DFT results

In-Ga-Zn oxide (amorphous, 3:1:2 metal atomic ratio), O atom (neighbours Zn at 2.05 Å (which has 4 O), In at 2.08 Å (5 O), In at 2.13 Å (5 O), Zn at 2.21 Å (4 O); 2.48 Å from the defect) at an O vacancy (charge +2; the missing O was bonded to 2 In and 1 Zn; nearest metals Zn at 2.2 Å, In at 2.3 Å, In at 2.4 Å, Zn at 2.7 Å and In at 3.0 Å)
functional: HSE06 ΔSCF on r2SCAN geometries
remark: not checked against measurements; a learned potential made the glass; includes a lasting rearrangement of the glass; without the cell's charged background, about 0.2 eV higher per unit of positive charge
E_B(O 1s) − ⟨E_B(O 1s, defect-free film)⟩: 0.14 eV

Hf1 O4 Zr1 (Pc, no. 7), substitutional Y on the Zr site paired with substitutional F on the O site, polar orthorhombic phase, Hf and Zr in alternate (001) planes, charge -1, spin 1/2, on the O site with 1 Hf and 2 Zr at a mean 2.11 Å, about C1 symmetry, nucleus: Hf with 7 O at 2.06 to 2.23 Å, 3.39 Å from the atom with the most spin
functional: HSE06
remark: hardly checked against measurements for such a metal; this charge is never the stable one; the isotropic part lacks core polarization
isotropic hyperfine coupling constant of ¹⁷⁷Hf: 25.7 MHz
dipolar ¹⁷⁷Hf hyperfine coupling constant T (A∥ = a_iso + 2T): -0.82 MHz

a-In-Zn-O (cation ratio In:Zn = 2:1), O atom (neighbours In at 2.06 Å (which has 5 O), In at 2.08 Å (5 O), In at 2.09 Å (4 O); 2.54 Å from the defect) at an O vacancy with one H 3.3 Å away (charge -1; as H on metal; the missing O was bonded to 3 In and 1 Zn; the metals nearest to the vacant site are In at 1.8 Å, In at 1.9 Å, In at 2.0 Å, In at 3.4 Å and In at 3.5 Å)
functional: LAK on r2SCAN geometries
remark: such values missed their lab check; a learned potential made the glass; metals trap two of the electrons, and in HSE06 such forms are almost never as stable as charge +1
oxygen-17 quadrupolar coupling C_Q: 4.96 MHz
asymmetry parameter of the nuclear quadrupole interaction: 0.17

CO₂* dissociation into CO* + O* on ScSi(010) (Sc/Si termination, c < a < b setting)
functional: rev-vdW-DF2
remark: not checked against measurements
surface reaction energy ΔE, each adsorbate in its own cell: -0.17 eV

surface reaction CH₃CH(CH₃)OH_ads → CH₃C(CH₃)OH_ads + H_ads on Ru(0001) with 2.9 × 10¹⁴ cm⁻² of preadsorbed PF₃, A = 1.02 nm²
functional: harmonic transition-state theory on r2SCAN+rVV10//rev-vdW-DF2
remark: the same calculation in rev-vdW-DF2 missed its lab check on clean surfaces' barriers; any barrier to entering the layer is left out; may be too fast, as any rise to the separated fragments isn't counted
decadic logarithm of the reactive sticking coefficient at 300 °C in the absence of blocking by the layer: -0.2

third transition state in the aqueous cleavage of the Si-N bond of SiF2-NH in the ring SiF2NH(SiH2NH) (a cluster model of silicon nitride) by HF2⁻, 3 further explicit waters, etchant at 1 mol/L, associative path; at this point: Si-N breaks
functional: ωB97M-V/SMD//B3LYP-D4
Wiberg bond order (WBO) of the silicon–nitrogen bond to the leaving group: 0.17
net atomic charge of the silicon centre from intrinsic atomic orbitals: 2.01 e
partial charge on the leaving nitrogen from intrinsic atomic orbital analysis: -1.02 e

polar o-ZrO₂ co-doped on the cation sublattice with La (3.12%) and V (3.12%), zero pressure, single Zr₃₀LaVO₆₄ SQS realization, uniform (no nucleation or domain walls) switching through the tetragonal phase
functional: PBEsol
remark: not checked against measurements
switching barrier E_b: 20.8 meV per formula unit
energy of the switched state relative to the initial state, with the dopant sites unchanged: -8.6 meV per formula unit
half of the polarisation reversal 2P_s along the c-axis: 48.3 μC/cm²

cleavage of adsorbed SiH₄ to adsorbed SiH₃ plus adsorbed H on Ni/Si-terminated NiSi(111) precovered to 1.9 dmap per nm², 1.54 nm² cell, dmap: 1-dimethylamino-2-propoxide
functional: optB88-vdW//rev-vdW-DF2
remark: not checked against measurements; an adsorbed state may be short-lived; the layer rearranges into a lower form than its reference; the layer has a lower arrangement that the search missed
surface reaction energy ΔE, each adsorbate in its own cell: -1.12 eV

a 4-atom Au cluster on bare β-Si3N4(0001), lowest form found, unreacted with the surface
functional: PBEsol
remark: the same calculation in r2SCAN+rVV10 missed its lab check; the surface is metastable, as it has a lower form
island binding energy per atom with respect to well-separated adatoms (> 0 if bound): 0.50 eV
energy required to detach a single atom from the cluster onto the bare surface as an isolated adatom: 0.51 eV

non-polar Pbcn phase of HfO₂ with 6.25% of the cations replaced by Y and 6.25% by Nb, epitaxial constraint: polar phase (001), biaxial strain -2%, orientation of lowest energy for this phase, 1 SQS, Hf₂₈Y₂Nb₂O₆₄
functional: r2SCAN+rVV10
effective coordination number of O: 2.8
average bond length of O: 2.072 Å

In-Ga-Zn oxide (amorphous, 1:3:6 metal atomic ratio), O atom (neighbours Ga at 1.89 Å (which has 4 O), Zn at 1.93 Å (4 O), In at 2.07 Å (6 O)), melt-quench model no. 5, without defects, 1 eV smearing, energy calibration from the experimental ZnO peak position
functional: LAK with a full core hole on r2SCAN geometries
remark: such values missed their lab check; a learned potential made the glass
X-ray absorption onset E_onset at the O K edge (0.25 Mb criterion): 531.97 eV
E_centroid (O K-edge XAS, 528–548 eV): 538.61 eV
position of the 1st of 4 absorption peaks at the O K edge: 533.7 eV
photon energy of O K-edge absorption peak 2 of 4: 535.7 eV
E_peak (O K-edge absorption, peak 3 of 4): 538.1 eV
energy of the 4th of 4 peaks in the oxygen K-edge X-ray absorption spectrum: 541.3 eV

cleavage of the Mo–O bond by aqueous OH⁻ in the MoO₂(OH)-OMoO₂OH cluster model of MoO₃, 2 additional explicit water molecules, 1 M etchant, hydrolysis
functional: ωB97M-V/C-PCM//B3LYP-D4
remark: this method missed its lab check; the metal has fewer neighbors than in many solids, so may react far more easily than its film; the metal may hold too few waters; ωB97M-V's barriers on metals are below measured ones; forms with a further bridge, which can be much lower, were left out
effective activation Gibbs energy at 25 °C (maximum rise above the lowest preceding minimum, reactants included): 14.8 kJ/mol
log10 of the Eyring rate constant per bond (s⁻¹) at 25 °C and 1 M etchant: 10.2

Ta at the Ir(111)/TiN(111) coincidence interface with N-terminated TiN, 1 solute per 1.02 nm², 16:13 surface unit cell match, twist angle 13.9°, TiN strain 0.8% and 0.8%
functional: r2SCAN
remark: not checked against measurements; an idealized interface, with no sites tried inside the TiN
E_seg,min (from a bulk Ir substitutional site, negative if bound): -1.21 eV

otherwise clean GaP(001)(2×4) terminated by heterodimers, reaction C2H5* + H* → C2H6(g) (recombinative desorption) at the two atoms of one dimer (Ga-C2H5 and P-H), simulation cell of area 2.36 nm²
functional: r2SCAN+rVV10
remark: the surface rearranged as it relaxed
saddle-point distance R(C···H) of the bond formed in the reaction: 1.56 Å
TS bond length of the scissile Ga-C bond: 2.18 Å
TS bond length of the scissile P-H bond: 1.69 Å
lower bound on the imaginary frequency of the transition state: 1143 1/cm

Cl at the bcc W Σ11 (113)[11̄0] symmetric tilt boundary, one impurity atom per 1.00 nm²
functional: RPBE
remark: only its sign in r2SCAN was checked against measurements
solute-induced change in the work of separation per solute atom in the Rice-Wang model, solute staying where cleavage leaves it (negative = embrittling): -4.63 eV

solid Sc(C13H28N3)3 (C13H28N3 has SMILES CC(C)N=C([N-]C(C)C)N(C(C)C)C(C)C), molecular crystal, SG P21/c, 4 f.u./primitive cell, hypothetical packing modeled on the Ce analog
functional: r2SCAN+rVV10//rev-vdW-DF2
remark: the same calculation in rev-vdW-DF2 missed its lab check on differences between like compounds
static-lattice sublimation energy: 184.7 kJ/mol
enthalpy of sublimation at 298 K, estimated as the static sublimation energy minus 2RT: 179.8 kJ/mol